an O vacancy with added N near the interface of amorphous Al2O3 on bixbyite In2O3(001), 7.3 Å into the bixbyite In2O3 from interface 1 by DFT-HSE06 (remark: one site in one model; the defect moves or rebonds away from this site; an unsure charge correction; not checked against measurements) => binding energy (positive if bound) relative to a free N atom (Fermi level at the VBM of bixbyite In2O3) 5.22 eV, binding energy (positive if bound) relative to a free N atom (Fermi level at mid-gap of bixbyite In2O3) 1.91 eV